Computed values

With r2SCAN+rVV10, we obtain for Co2BiYSe5 (space group Pm, #6) a maximum local magnetic moment of 2.27 Bohr magnetons, a spontaneous magnetization of 0.00 T and a min(E_non-FM) − EFM of -172 meV per magnetic atom. With r²SCAN, we obtain for SiO2 (space group I-43m, #217) a formation enthalpy of -3.01 eV/atom. Measurements on SiO2 (alpha quartz, P3121) find a formation enthalpy of -910.94 kJ/mol. Calculations on MnW4Si2 (space group Ima2, #46) with r²SCAN yield a density ρ of 14.15 g/cm^3, a decomposition energy (negative if stable) of 123 meV/atom, a cohesive energy (E_coh) of 6.41 eV/atom and a DOS(EF) of 0.53 per eV per atom. Calculations on GaCuGe2As4 (space group I-4, #82) with r²SCAN yield a net magnetization of 0.00 μB per atom. With r²SCAN, we obtain for MgMn4Ge3 (space group P-31m) a density ρ of 6.02 g/cm^3, a decomposition energy (negative if stable) of 117 meV/atom, a cohesive energy (E_coh) of 3.39 eV/atom and a DOS(EF) of 0.37 per eV per atom. With HSE06+D3, we obtain for Ti3Sb2S8 (space group R-3m, #166) (remark: the magnetic order is undecided) a net magnetization of 0.15 μB per atom. Calculations on LiBa2TcO6 (space group Fm-3m) with r²SCAN yield a bulk modulus B0 of 95 GPa. Calculations on Ba3H5 (space group P63/mcm) with r²SCAN yield a formation enthalpy of -0.57 eV/atom. With r²SCAN, we obtain for Be7Pd8 (space group Pm-3m, #221) a shear modulus μ of 83.5 GPa and a Young's modulus of 217 GPa. With r²SCAN, we obtain for MoCrN2 (space group Pmn2_1, #31) a maximum local magnetic moment of 2.18 Bohr magnetons and a spontaneous magnetization of 0.00 T. With HSE, we obtain for Be2B2O5 (space group Ima2, #46) a computed bandgap energy of 7.19 eV. With r²SCAN, we obtain for YSrO2 (space group P2_1/m, #11) a volume of 18.4 Å3/atom. Calculations on Sr5GeP2 (space group C2/c) with HSE yield a volume of 32.1 Å3/atom. With r2SCAN+U, we obtain for MnBe4O5 (space group Cmc2_1, #36) a density ρ of 3.64 g/cm^3 and a decomposition energy (negative if stable) of 67 meV/atom. With r²SCAN, we obtain for ZnCu4O3 (space group Pmmm, #47) a density ρ of 6.81 g/cm^3, a decomposition energy (negative if stable) of 48 meV/atom, a cohesive energy (E_coh) of 3.94 eV/atom and a DOS(EF) of 0.11 per eV per atom. With r2SCAN+U, we obtain for CoCu5Ca2O8 (space group P-4m2, #115) a net magnetization per magnetic atom after relaxation of the spin directions of 0.00 Bohr magnetons.